First-principles data

Compound & Space group & Case & Theory & Remark & Result & experiment \\
\hline
CoCuAl2 & Fm-3m & - & PET-OMat-S (machine-learned potential) & - & B_0 145 GPa & - \\
Y3PdAl3Si2 & P-62m & - & PBEsol & - & elastic stiffness constant C33 190.3 GPa; elastic stiffness constant C44 97.28 GPa; Poisson's ratio from the Hill-averaged bulk and shear moduli 0.229; longitudinal acoustic velocity (polycrystalline average) 6.224 km s⁻¹; transverse wave speed c_T in a polycrystalline solid 3.691 km s⁻¹; θ_D^el 456.8 K & - \\
ordered In0.5Al0.5P0.75Sb0.25 & R3m & - & r2SCAN & - & orientationally averaged effective hole mass (harmonic average) 0.257 m₀ & - \\
KBaSb & F-43m & - & HSE06 & - & theoretical E_g 1.71 eV & - \\
Mg2Hg5S7 & R3m & +4.5% shear strain between [0001] and [1-100] & HSE06 & - & theoretical E_g 0.98 eV & - \\
Y2Cu2Te & P-6m2 & - & PET-OMat-S (machine-learned potential) & - & enthalpy of formation -0.71 eV/atom & - \\
Cs6H4IBr & C2/m & - & AM05 & doubtful: it includes the strain energy of another functional's geometry & enthalpy of formation -0.64 eV/atom & - \\
LaScCS & R3m & - & r2SCAN & - & enthalpy of formation -1.38 eV/atom & - \\
triiron aluminide (Fe3Al) & Fm-3m & +1% biaxial strain in the (001) plane & PBEsol & - & net spin moment 1.45 μB/atom & unstrained Fe3Al (Fm-3m): saturation moment per atom 1.3 μB \\
Zr2MoCu & P4/mmm & - & MS-PBEl & - & volume 18.0 Å^3/atom & - \\
LiZrPdGa & F-43m & - & r2SCAN & - & enthalpy of formation -0.69 eV/atom & - \\
YScCu2Te4 & P2/m & - & optB88-vdW & - & lowest q = 0 optical phonon frequency ν_opt (minus sign if imaginary) 53.21 cm^-1 & - \\
MgZnO2 & Pmmn & - & r2SCAN & - & enthalpy of formation -2.30 eV/atom & - \\
Pb4SnS3Te2 & Imm2 & - & HSE06 & - & orientationally averaged effective hole mass (harmonic average) 0.139 m₀ & - \\
CoNi3F4Br4 & Cm & - & HSE06 & not the ground state & max. atomic spin moment m_s 2.667 μB & - \\
CaAsO2Cl & P2_1/m & - & HSE06+BSE & - & ground-state direct-exciton binding energy 1.052 eV; lowest bright exciton energy 4.511 eV; BSE refractive index at 589 nm 2.078 & - \\
MnAl2 & P4/mmm & - & PET-OMat-S (machine-learned potential) & - & enthalpy of formation -0.22 eV/atom & - \\
B2Al4P5As & P3m1 & - & r2SCAN & - & volume 18.0 Å^3/atom & - \\
ordered Mg0.5Hg0.25Zn0.25Te & P-4m2 & - & PBEsol & without LO-TO splitting & top zone-centre optical mode 284 cm^-1 & - \\
BaFeRuO6 & P312 & - & LAK & - & net spin moment 0.67 μB/atom & - \\
defect chalcopyrite zinc gallium selenide & - & - & LDA & - & volume 22.6 Å^3/atom & - \\
BaSb2O4 & R-3m & - & r2SCAN+D3(BJ) & - & lowest q = 0 optical phonon frequency ν_opt (minus sign if imaginary) 54.54 cm^-1 & - \\
AgSF6 & Fm-3m & - & HSE06 & - & lowest q = 0 optical phonon frequency ν_opt (minus sign if imaginary) 28.26 cm^-1 & - \\
cubic titanium trialuminide & - & +1% uniaxial strain along [110], other dimensions held & MEAM (force field) & without LO-TO splitting & top zone-centre optical mode 369 cm^-1 & - \\